Relaxed structures from a DFT study of interstitial Ag at the S core of the 30° Shockley partial in ZnS (F-43m)

They can include metastable forms and reference structures, such as a clean host or a free molecule. Learned potentials proposed many of the starting structures, and made any amorphous part.

The defect in the dipole's cell (AgS288Zn288, charge +3), relaxed in r2SCAN:
577
Lattice="20.4859 -18.6917 0.9476 19.2474 18.6917 -1.1336 0 0 15.2456" pbc="T T T"
Zn 12.668 9.684 -0.464
Zn 25.892 9.75 -0.53
S 12.69 12.034 -0.463
S 25.887 12.071 -0.488
S 21.549 5.834 -0.365
Zn 17.1 6.571 -0.364
Zn 23.73 6.634 -0.426
S 17.089 8.908 -0.4
S 23.706 8.956 -0.444
Zn 19.29 9.701 -0.396
S 19.305 12.036 -0.378
Zn 14.908 12.798 -0.391
Zn 21.501 12.833 -0.407
Zn 21.622 3.51 -0.279
S 21.541 15.168 -0.343
Zn 17.172 15.934 -0.307
S 17.506 -0.417 -0.056
S 24.03 -0.4 -0.075
Zn 19.669 0.391 -0.084
Zn 26.16 0.443 -0.106
S 22.016 -3.502 0.093
Zn 17.62 -2.747 0.107
Zn 24.211 -2.737 0.114
Zn 13.157 0.382 0.097
S 15.444 -3.557 0.19
S 28.753 -3.442 0.218
Zn 15.477 -5.886 0.262
Zn 28.739 -5.824 0.304
S 13.292 -6.69 0.376
Zn 11.036 -2.918 0.533
Zn 30.993 -2.775 0.538
Zn 8.839 -5.885 0.552
S 8.829 -3.553 0.638
S 35.44 -3.549 0.624
Zn 4.483 -2.718 0.737
S 37.774 -0.416 0.749
S 4.575 -0.38 0.842
S 31.183 -0.399 0.807
Zn 35.603 0.381 0.799
Zn 2.396 0.414 0.9
Zn 8.852 0.437 0.866
S 35.745 2.71 0.982
S 9.278 2.711 1.147
Zn 4.802 3.537 1.072
Zn 31.468 3.599 1.112
S 31.444 5.897 1.183
Zn 7.097 6.627 1.224
S 10.976 -0.575 1.252
Zn 29.258 0.629 1.316
S 29.253 2.875 1.346
Zn 11.55 3.4 1.442
S 11.55 5.751 1.403
Zn 27.016 6.681 1.354
S 13.77 8.895 1.449
S 27.005 8.99 1.366
Zn 24.786 12.842 1.427
S 18.234 5.818 1.548
S 24.847 5.859 1.478
Zn 13.764 6.549 1.491
Zn 20.43 6.606 1.538
S 20.403 8.934 1.509
Zn 15.98 9.679 1.502
Zn 22.595 9.726 1.467
S 16.002 12.021 1.515
S 22.596 12.055 1.492
Zn 18.208 12.811 1.53
S 16.122 2.695 1.6
S 22.736 2.719 1.636
Zn 18.321 3.493 1.63
Zn 24.889 3.544 1.556
S 18.253 15.149 1.594
Zn 20.455 15.956 1.571
S 20.753 -0.401 1.843
S 27.327 -0.381 1.829
Zn 16.45 0.391 1.835
Zn 22.918 0.398 1.82
S 14.308 -0.472 1.909
S 23.076 -15.947 2.016
S 18.715 -3.517 2.024
S 25.361 -3.484 2.039
Zn 20.902 -2.732 1.994
Zn 18.702 -15.177 2.054
S 18.761 -12.846 2.129
S 25.367 -12.823 2.101
Zn 20.965 -12.054 2.094
S 20.988 -9.719 2.121
Zn 23.191 -8.94 2.119
S 23.189 -6.599 2.091
Zn 18.769 -5.85 2.101
Zn 25.393 -5.836 2.124
Zn 14.371 -2.808 2.101
Zn 27.571 -2.748 2.087
Zn 14.412 -12.058 2.216
S 27.618 -9.72 2.18
Zn 16.596 -8.963 2.176
S 16.575 -6.635 2.17
S 29.85 -6.609 2.228
S 14.397 -9.745 2.263
Zn 29.834 -8.972 2.275
Zn 12.187 -6.018 2.303
S 12.234 -3.709 2.307
Zn 9.963 -8.964 2.393
S 9.954 -6.645 2.441
Zn 32.075 -5.882 2.386
S 32.113 -3.522 2.447
Zn 34.352 -2.773 2.533
S 5.551 -3.52 2.632
Zn 7.732 -2.753 2.553
S 7.727 -0.409 2.692
S 34.486 -0.425 2.695
Zn 32.356 0.427 2.736
Zn 38.866 0.391 2.665
S 1.312 -0.396 2.801
Zn 5.583 0.447 2.775
Zn 34.696 3.519 2.9
S 32.481 2.737 3.003
S 5.909 2.756 2.983
Zn 8.151 3.503 3.046
S 8.209 5.833 3.136
Zn 30.346 6.669 3.105
S 28.138 5.928 3.249
S 10.453 8.916 3.246
Zn 28.118 3.639 3.265
Zn 10.439 6.563 3.29
Zn 12.667 9.682 3.347
Zn 25.895 9.755 3.282
S 12.69 12.033 3.348
S 25.896 12.078 3.319
S 11.052 -0.585 3.378
S 12.773 2.654 3.383
S 14.905 5.799 3.407
S 21.549 5.834 3.447
Zn 17.113 6.583 3.448
Zn 23.731 6.636 3.387
S 17.093 8.917 3.412
S 23.709 8.959 3.367
Zn 19.295 9.704 3.416
S 19.305 12.039 3.433
Zn 14.907 12.797 3.42
Zn 21.5 12.833 3.405
S 26.006 2.749 3.467
Zn 14.985 3.472 3.484
Zn 21.621 3.51 3.533
S 21.534 15.167 3.469
Zn 17.172 15.934 3.508
S 19.441 2.713 3.552
S 24.032 -0.399 3.744
Zn 13.19 0.385 3.736
Zn 19.653 0.392 3.738
Zn 26.162 0.444 3.709
S 17.482 -0.41 3.771
Zn 21.979 -15.162 3.924
S 22.017 -3.501 3.914
Zn 17.618 -2.739 3.926
Zn 24.212 -2.736 3.929
S 19.775 -15.967 3.955
S 22.057 -12.829 3.997
Zn 17.681 -12.061 4.044
Zn 24.264 -12.044 4.006
S 24.301 -9.705 4.028
Zn 19.887 -8.949 4.031
S 19.872 -6.614 4.012
S 26.526 -6.584 4.041
Zn 22.07 -5.84 3.993
S 15.441 -3.544 4.022
S 28.753 -3.442 4.03
S 15.478 -12.851 4.116
S 17.686 -9.732 4.081
Zn 26.511 -8.937 4.076
Zn 15.474 -5.875 4.082
Zn 28.739 -5.824 4.116
Zn 11.064 -2.912 4.121
Zn 13.299 -8.999 4.187
S 13.291 -6.685 4.215
S 11.079 -9.713 4.287
Zn 8.847 -5.866 4.358
S 8.854 -3.528 4.419
S 35.439 -3.549 4.436
Zn 30.993 -2.775 4.35
Zn 8.871 0.434 4.509
Zn 4.475 -2.721 4.552
S 31.183 -0.399 4.62
S 37.774 -0.417 4.568
Zn 35.604 0.381 4.614
S 4.544 -0.384 4.667
Zn 2.374 0.417 4.723
S 35.745 2.71 4.797
S 9.33 2.669 4.938
Zn 4.797 3.54 4.888
Zn 31.469 3.603 4.926
S 31.445 5.901 4.997
Zn 7.097 6.627 5.033
Zn 29.26 0.632 5.131
S 29.254 2.877 5.159
Zn 11.598 3.397 5.248
S 11.557 5.751 5.21
Zn 27.018 6.688 5.165
S 27.01 8.998 5.177
Zn 24.795 12.852 5.235
S 24.849 5.861 5.289
Zn 13.77 6.555 5.302
S 13.772 8.9 5.261
S 20.407 8.936 5.32
Zn 15.982 9.683 5.314
Zn 22.599 9.73 5.278
S 16.003 12.025 5.327
S 22.604 12.06 5.301
Zn 18.21 12.812 5.343
S 16.117 2.702 5.415
S 22.734 2.72 5.449
Zn 18.317 3.49 5.444
Zn 24.887 3.545 5.367
S 18.237 5.818 5.36
Zn 20.432 6.607 5.351
S 18.257 15.151 5.407
Zn 20.459 15.955 5.388
S 27.329 -0.38 5.643
Zn 16.344 0.384 5.637
Zn 22.909 0.399 5.633
S 14.159 -0.425 5.68
S 20.742 -0.401 5.66
S 23.071 -15.945 5.827
S 18.704 -3.511 5.845
Zn 20.894 -2.732 5.81
Zn 18.702 -15.177 5.869
S 18.763 -12.846 5.943
S 25.366 -12.821 5.913
Zn 20.965 -12.054 5.909
S 20.989 -9.719 5.935
Zn 23.192 -8.94 5.932
S 23.191 -6.599 5.905
Zn 18.764 -5.844 5.918
Zn 25.394 -5.835 5.937
S 25.363 -3.483 5.853
Zn 14.31 -2.757 5.896
Zn 27.572 -2.748 5.899
Zn 14.411 -12.048 6.035
S 27.619 -9.721 5.988
Zn 16.594 -8.951 5.994
S 16.568 -6.623 5.993
S 29.851 -6.61 6.038
S 14.395 -9.732 6.091
Zn 29.836 -8.973 6.086
Zn 12.162 -5.896 6.098
S 12.138 -3.568 6.053
Zn 9.966 -8.942 6.202
S 9.953 -6.621 6.25
Zn 32.076 -5.882 6.197
S 32.113 -3.522 6.258
Zn 34.352 -2.773 6.345
S 5.575 -3.509 6.433
Zn 7.766 -2.732 6.352
S 7.819 -0.39 6.416
S 34.487 -0.425 6.509
Zn 32.357 0.429 6.549
Zn 38.87 0.39 6.485
S 1.316 -0.397 6.63
Zn 5.652 0.43 6.551
Zn 34.696 3.522 6.713
S 5.925 2.749 6.78
S 32.482 2.74 6.815
Zn 8.166 3.491 6.83
S 8.215 5.827 6.933
Zn 30.347 6.684 6.915
Zn 28.118 3.645 7.076
S 28.14 5.935 7.06
Zn 10.444 6.562 7.098
S 10.456 8.917 7.056
Zn 25.894 9.756 7.094
S 25.89 12.077 7.13
S 12.772 2.678 7.206
S 14.908 5.807 7.22
Zn 23.729 6.635 7.198
S 17.097 8.921 7.223
S 23.709 8.958 7.178
Zn 12.669 9.684 7.159
Zn 19.299 9.709 7.227
S 12.691 12.035 7.16
S 19.313 12.043 7.244
Zn 14.909 12.799 7.233
Zn 21.51 12.838 7.215
S 26.006 2.751 7.278
Zn 14.982 3.478 7.301
Zn 21.615 3.507 7.345
S 21.549 5.832 7.259
Zn 17.116 6.588 7.259
S 21.555 15.173 7.279
Zn 17.175 15.933 7.321
S 19.435 2.711 7.365
S 10.957 -0.53 7.517
Zn 19.611 0.387 7.541
Zn 26.159 0.445 7.52
S 17.427 -0.402 7.566
S 24.029 -0.399 7.554
Zn 13.071 0.386 7.578
Zn 21.982 -15.164 7.74
S 22.015 -3.502 7.725
Zn 17.577 -2.731 7.734
Zn 24.21 -2.736 7.741
S 19.778 -15.968 7.767
S 22.06 -12.831 7.809
Zn 24.266 -12.045 7.82
S 24.304 -9.706 7.839
Zn 19.889 -8.948 7.843
S 19.871 -6.613 7.823
Zn 22.07 -5.84 7.806
S 15.383 -3.507 7.824
S 28.755 -3.443 7.841
S 15.479 -12.847 7.93
Zn 17.683 -12.059 7.857
S 17.688 -9.729 7.893
Zn 26.513 -8.937 7.887
S 26.528 -6.585 7.852
Zn 15.451 -5.841 7.89
Zn 28.741 -5.825 7.927
Zn 13.284 -8.941 7.994
S 13.254 -6.615 8.016
Zn 11.021 -2.813 7.967
S 11.077 -9.696 8.097
Zn 8.839 -5.861 8.17
S 8.833 -3.535 8.236
S 35.442 -3.548 8.248
Zn 30.994 -2.775 8.162
Zn 8.918 0.446 8.308
Zn 4.502 -2.716 8.358
S 31.182 -0.398 8.43
S 37.777 -0.417 8.384
Zn 35.607 0.38 8.426
S 4.612 -0.378 8.47
Zn 2.425 0.41 8.532
S 35.748 2.708 8.606
Zn 4.813 3.532 8.69
Zn 31.469 3.609 8.736
S 9.298 2.714 8.756
S 31.444 5.908 8.806
Zn 7.104 6.623 8.834
Zn 29.259 0.635 8.939
S 29.254 2.881 8.969
Zn 11.568 3.409 9.048
S 11.556 5.762 9.027
Zn 27.017 6.69 8.977
S 27.009 9.001 8.99
Zn 24.8 12.859 9.049
S 24.849 5.862 9.101
Zn 13.77 6.558 9.114
S 13.774 8.903 9.073
S 20.409 8.938 9.132
Zn 15.984 9.685 9.125
Zn 22.601 9.734 9.09
S 16.008 12.027 9.138
S 22.609 12.064 9.114
S 16.115 2.706 9.231
Zn 24.885 3.545 9.178
S 18.237 5.82 9.172
Zn 20.432 6.609 9.162
Zn 18.215 12.815 9.154
S 18.267 15.153 9.218
Zn 20.472 15.957 9.196
S 22.731 2.719 9.26
Zn 18.314 3.492 9.259
Zn 22.897 0.396 9.438
S 20.727 -0.401 9.457
S 27.33 -0.38 9.452
Zn 16.338 0.387 9.467
S 23.086 -15.949 9.634
S 18.687 -3.508 9.643
Zn 20.88 -2.732 9.615
S 14.149 -0.397 9.554
Zn 18.706 -15.179 9.681
S 25.373 -12.826 9.721
Zn 20.969 -12.056 9.72
S 20.993 -9.721 9.744
Zn 23.195 -8.942 9.744
S 23.194 -6.601 9.714
Zn 18.756 -5.841 9.723
Zn 25.396 -5.836 9.747
S 25.364 -3.484 9.662
Zn 14.278 -2.733 9.73
Zn 27.573 -2.747 9.709
S 18.766 -12.849 9.752
Zn 14.407 -12.03 9.84
S 27.621 -9.723 9.796
Zn 16.59 -8.942 9.799
S 16.557 -6.613 9.79
S 29.852 -6.611 9.85
S 14.386 -9.711 9.888
Zn 29.837 -8.974 9.897
Zn 12.146 -5.854 9.934
S 12.091 -3.517 9.939
Ag 10.977 -0.438 9.918
Zn 9.965 -8.934 10.015
Zn 32.076 -5.882 10.009
S 9.948 -6.614 10.064
S 32.113 -3.522 10.07
Zn 34.352 -2.773 10.156
Zn 7.776 -2.713 10.17
S 5.586 -3.501 10.251
S 7.888 -0.368 10.288
S 34.485 -0.425 10.319
Zn 38.889 0.388 10.293
S 1.342 -0.395 10.434
Zn 5.696 0.426 10.382
Zn 32.355 0.429 10.358
Zn 34.696 3.521 10.519
S 32.482 2.74 10.623
S 5.922 2.75 10.596
Zn 8.149 3.51 10.65
S 8.211 5.844 10.749
Zn 30.347 6.683 10.726
Zn 28.118 3.645 10.886
S 28.14 5.935 10.871
Zn 10.441 6.566 10.915
S 10.456 8.92 10.87
Zn 25.894 9.757 10.906
S 25.891 12.079 10.946
S 12.752 2.666 11.023
S 14.903 5.801 11.033
Zn 23.728 6.636 11.009
S 17.096 8.919 11.034
S 23.708 8.959 10.99
Zn 12.67 9.684 10.972
Zn 19.297 9.708 11.038
S 12.692 12.035 10.972
Zn 14.91 12.799 11.043
Zn 21.51 12.839 11.027
S 26.007 2.751 11.088
Zn 14.969 3.472 11.111
S 21.548 5.833 11.071
Zn 17.111 6.584 11.07
S 19.313 12.043 11.056
S 21.559 15.174 11.092
Zn 17.176 15.934 11.128
S 19.434 2.711 11.178
Zn 21.615 3.507 11.157
Zn 26.158 0.445 11.326
S 17.441 -0.406 11.382
S 24.028 -0.4 11.356
Zn 19.621 0.387 11.351
Zn 21.993 -15.168 11.548
S 22.014 -3.503 11.526
Zn 17.577 -2.735 11.544
Zn 24.209 -2.737 11.547
Zn 13.113 0.404 11.53
S 19.787 -15.97 11.577
S 22.065 -12.834 11.62
Zn 24.272 -12.05 11.629
Zn 19.889 -8.949 11.649
S 19.871 -6.615 11.624
Zn 22.069 -5.841 11.612
S 15.384 -3.515 11.634
S 15.479 -12.848 11.728
Zn 17.683 -12.06 11.663
S 17.688 -9.731 11.692
S 24.306 -9.709 11.651
Zn 26.515 -8.941 11.696
S 26.528 -6.587 11.663
Zn 15.451 -5.847 11.699
Zn 28.741 -5.825 11.738
S 28.754 -3.443 11.652
Zn 13.283 -8.94 11.802
S 13.252 -6.614 11.83
S 11.077 -9.697 11.907
Zn 11.024 -2.804 11.939
Zn 8.84 -5.861 11.985
Zn 30.993 -2.775 11.972
S 8.834 -3.534 12.061
S 35.443 -3.548 12.058
Zn 4.506 -2.715 12.174
S 31.181 -0.398 12.241
S 37.777 -0.417 12.185
Zn 35.607 0.381 12.233
S 11.064 -0.507 12.316
S 4.633 -0.377 12.293
Zn 2.44 0.408 12.345
Zn 8.957 0.441 12.26
S 35.748 2.71 12.414
Zn 4.813 3.53 12.506
Zn 31.468 3.603 12.545
S 9.273 2.734 12.576
S 31.444 5.901 12.615
Zn 29.257 0.631 12.749
Zn 7.101 6.628 12.651
S 29.253 2.876 12.779
S 11.552 5.753 12.842
Zn 27.018 6.687 12.787
S 27.009 8.997 12.801
Zn 11.536 3.396 12.858
S 24.849 5.861 12.911
Zn 13.764 6.551 12.926
S 13.772 8.897 12.886
S 20.405 8.936 12.943
Zn 15.981 9.681 12.937
Zn 22.597 9.731 12.901
S 16.004 12.023 12.949
S 22.605 12.062 12.927
Zn 24.796 12.856 12.862
S 16.109 2.694 13.044
Zn 24.888 3.545 12.989
S 18.232 5.816 12.984
Zn 20.428 6.606 12.974
Zn 18.211 12.812 12.964
S 18.26 15.151 13.027
Zn 20.463 15.955 13.004
S 22.736 2.719 13.069
Zn 18.309 3.489 13.07
Zn 22.913 0.398 13.246
S 20.747 -0.403 13.261
S 27.326 -0.382 13.261
Zn 16.383 0.38 13.299
S 23.087 -15.95 13.45
S 18.704 -3.516 13.442
Zn 20.892 -2.734 13.421
S 14.216 -0.434 13.429
Zn 18.706 -15.178 13.488
S 25.372 -12.827 13.535
Zn 20.968 -12.056 13.528
S 23.191 -6.6 13.523
Zn 18.764 -5.849 13.529
S 25.362 -3.485 13.471
Zn 27.571 -2.749 13.52
S 18.764 -12.847 13.561
Zn 14.411 -12.05 13.643
S 20.99 -9.72 13.553
S 27.619 -9.719 13.611
Zn 16.595 -8.957 13.603
Zn 23.194 -8.942 13.552
S 16.569 -6.63 13.588
Zn 25.394 -5.837 13.557
Zn 14.314 -2.765 13.563
S 14.395 -9.735 13.681
Zn 29.836 -8.971 13.709
S 29.851 -6.608 13.662
Zn 9.966 -8.944 13.828
Zn 12.159 -5.89 13.768
Zn 32.076 -5.881 13.82
S 12.135 -3.56 13.831
S 9.951 -6.623 13.878
S 32.113 -3.521 13.881
Zn 34.352 -2.772 13.966
Zn 7.778 -2.73 13.99
S 5.584 -3.503 14.071
S 34.486 -0.425 14.127
Zn 38.877 0.391 14.097
S 1.325 -0.397 14.231
S 7.896 -0.389 14.165
Zn 5.706 0.421 14.218
Zn 32.355 0.427 14.168
Zn 34.696 3.518 14.33
S 5.92 2.748 14.416
S 32.481 2.737 14.434
Zn 8.144 3.517 14.475
Zn 30.345 6.668 14.537
S 8.207 5.847 14.568
Zn 28.118 3.639 14.698
S 28.137 5.928 14.682
Zn 10.437 6.568 14.724
S 10.454 8.921 14.682
S 12.716 2.607 14.839
S 14.89 5.776 14.844
S 26.006 2.748 14.9
Zn 14.948 3.442 14.921
S 19.444 2.712 14.985
S 19.781 -15.968 15.388
Zn 21.987 -15.165 15.357
S 22.061 -12.832 15.43
Zn 24.268 -12.046 15.439
S 19.871 -6.615 15.438
Zn 22.069 -5.841 15.423
S 15.478 -12.851 15.541
Zn 17.682 -12.062 15.474
S 17.686 -9.733 15.506
S 24.303 -9.707 15.462
Zn 19.887 -8.95 15.461
Zn 26.513 -8.939 15.51
S 26.526 -6.586 15.475
Zn 13.297 -9.003 15.603
S 11.077 -9.713 15.718
